gaseous RuBr2(CO)3, name: dibromotricarbonylruthenium
functional: binary-encounter-Bethe (BEB) theory on Hartree-Fock orbitals with an ωB97M-V threshold
remark: not checked against measurements; Hartree-Fock's electronic state may differ from DFT's
total electron-impact ionization cross section at 70 eV: 19.4 Å²
total electron-impact ionization cross section at 100 eV: 19.1 Å²
total electron-impact ionization cross section at 200 eV: 15.5 Å²
total electron-impact ionization cross section at 500 eV: 9.29 Å²
total electron-impact ionization cross section at 1000 eV: 5.70 Å²

prereaction complex for HfI4(g) + C6H5OH(g) → Hf(OC6H5)I3(g) + HI(g), singlet; second reactant: a molecular model of a phenolic hydroxyl; surface modeled: an oxidised carbon mask, or a resist
functional: ωB97X-D3(BJ)
entropy at 298 K and 1 bar relative to the separated reactants: -157.8 J/(mol K)
total Hirshfeld charge on the first reactant's atoms: -0.18 e

the reaction cyclo[C(CH2CH3)(O)CHCHCHCH]* → CH3CH2C(O)CHCHCHCH* on Ir(111)
functional: harmonic transition-state theory on optB88-vdW//rev-vdW-DF2
remark: the same calculation in rev-vdW-DF2 missed its lab check on barriers
log10 of the forward rate constant in s⁻¹ (200 °C): 6.2
log10 of the forward rate constant in s⁻¹ (300 °C): 7.5
log10 of the forward rate constant in s⁻¹ (400 °C): 8.4
log10 of the backward rate constant in s⁻¹ (300 °C): 4.8

a-In–Ga–Zn–O with cation ratio In:Ga:Zn = 4:1:1, In atom (neighbours O at 2.06, 2.12, 2.15, 2.17 and 2.23 Å; nearest metal In at 3.16 Å; 3.5 Å from the defect) at interstitial H (charge +1; as a hydroxyl; nearest metals In at 2.6 Å, In at 2.6 Å, In at 2.7 Å, In at 3.2 Å and In at 3.5 Å)
functional: HSE06 ΔSCF on r2SCAN geometries
remark: not checked against measurements; a learned potential made the glass; the structure isn't a minimum in HSE06; without the cell's charged background, about 0.2 eV higher per unit of positive charge
core-level In 3d binding-energy shift (relative to its element's mean in the defect-free film): 0.10 eV